Simulation summary

r2SCAN-L run on tetragonal Hf2NbSb [#123] finished: density of states within about 0.4 eV of the Fermi level = 0.670 states/eV per atom